When interstitial S in ZrN (Fm-3m) (most stable site, S takes a site of N and pushes that atom out, S next to 6 Zr, host N displaced off the lattice sites) is calculated with r2SCAN, the S vibrational energy ħω (lowest of three modes, frozen host lattice) is 51 meV, the second-lowest of the three local vibrational mode energies of S (host atoms fixed) is 51 meV and the vibrational quantum hν of S in a rigid host (stiffest of three modes) is 52 meV.